Calculated properties

Compound	Case	Functional	Remark	Result
gaseous Ru(CO)3(PF3)⁺	cation of: tricarbonyl(trifluorophosphine)ruthenium	ωB97M-V//ωB97X-D3(BJ)	-	multiplicity of the most stable spin state 2
gaseous GaH(NMe2)⁺	cation of: (dimethylamido)hydridogallium	ωB97M-V//ωB97X-D3(BJ)	-	multiplicity of the most stable spin state 1
gaseous SeOCl⁻	anion of: chlorooxoselenium	ωB97M-V//ωB97X-D3(BJ)	a ground state's spin is unsure	multiplicity of the most stable spin state 3
gaseous CoOF⁻	anion of: fluorooxocobalt	ωB97M-V//ωB97X-D3(BJ)	-	multiplicity of the most stable spin state 4
gaseous SbF2	-	ωB97M-V//PBE0-D3(BJ)	-	multiplicity (2S + 1) of the ground state 2
gaseous Mo(OAc)2	name: bis(acetato)molybdenum	ωB97M-V//ωB97X-D3(BJ)	-	multiplicity of the most stable spin state 5
gaseous MoFCl4	-	ωB97M-V//PBE0-D3(BJ)	-	multiplicity (2S + 1) of the ground state 2
gaseous HfCl3(NH3)⁻	anion of: amminetrichlorohafnium	ωB97M-V//ωB97X-D3(BJ)	-	multiplicity of the most stable spin state 1
gaseous MoCpCl(CO)2	name: dicarbonylchloro(cyclopentadienyl)molybdenum	ωB97M-V//ωB97X-D3(BJ)	a ground state's spin is unsure	multiplicity of the most stable spin state 1
gaseous RuF2(CO)	name: carbonyldifluororuthenium	ωB97M-V//ωB97X-D3(BJ)	-	multiplicity of the most stable spin state 3
gaseous BEt2⁻	anion of: diethylboron	ωB97M-V//ωB97X-D3(BJ)	-	multiplicity of the most stable spin state 1
gaseous RuH(OH)F4	-	ωB97M-V//ωB97X-V	spin-contaminated; a species has a lower, rearranged form	lowest-energy spin multiplicity 3